gaseous TaCl3Br2, name: dibromotrichlorotantalum by binary-encounter-Bethe (BEB) theory on Hartree-Fock orbitals with an ωB97M-V threshold (remark: not checked against measurements; Hartree-Fock's electronic state may differ from DFT's) → rate coefficient for ionization by electron impact (Maxwell–Boltzmann distribution, k_BT_e = 2 eV) 3.1e-16 m³/s, rate coefficient for ionization by electron impact (Maxwell–Boltzmann distribution, k_BT_e = 3 eV) 3.2e-15 m³/s, rate coefficient for ionization by electron impact (Maxwell–Boltzmann distribution, k_BT_e = 5 eV) 2.4e-14 m³/s, rate coefficient for ionization by electron impact (Maxwell–Boltzmann distribution, k_BT_e = 10 eV) 1.4e-13 m³/s
NiSi<sub>2</sub> (nickel disilicide) [Fm-3m], freestanding [100]-oriented nanowire, 1.05 nm in diameter,, 36 atoms per unit cell, composition Ni<sub>12</sub>Si<sub>24</sub> by r2SCAN meta-GGA → bond deficit of the ideal cut normalised to the bulk bond count (r<sub>cut</sub> = 2.8 Å) 21 %, fraction of undercoordinated atoms in the ideal bulk-cut structure 64 %
decomposition of chemisorbed or physisorbed SiH<sub>3</sub>I to surface-bound SiH<sub>2</sub>I and H on Ni/Si-terminated NiSi(111) by harmonic transition-state theory on rev-vdW-DF2 (remark: this method missed its lab check on barriers; DFT didn't follow the whole path) → lg(k<sub>fwd</sub>/s⁻¹) at 200 °C 10.3, lg(k<sub>fwd</sub>/s⁻¹) at 300 °C 10.5, lg(k<sub>fwd</sub>/s⁻¹) at 400 °C 10.7, common logarithm of the rate constant of the back reaction in s⁻¹ per site, at 300 °C and unit coverages 0.4, log10 of the reaction probability per incident gas molecule at 300 °C -0.8
clean TiN(100), reaction Mo(PhEt)2 → Mo(PhEt)* + PhEt* (Mo(PhEt)2 = bis(ethylbenzene)molybdenum) at a full inhibitor layer of bis(dimethylamino)dimethylsilane (bound by SiMe2(NMe2)2 → SiC4H12N* + C2H6N*; 1.1 per nm²), A = 1.78 nm², P = 10 Pa by transition-state theory on rev-vdW-DF2//r2SCAN+rVV10 (remark: not checked against measurements; a structure isn't fully relaxed; from a constrained structure, not a true saddle; the final products' energy is unknown; with estimated vibrations) → log10 of the net rate per site in s⁻¹ at 150 °C, ignoring competing reactions -49.3, log10 of the net rate per site in s⁻¹ at 250 °C, ignoring competing reactions -40.3, log10 of the net rate per site in s⁻¹ at 350 °C, ignoring competing reactions -34.1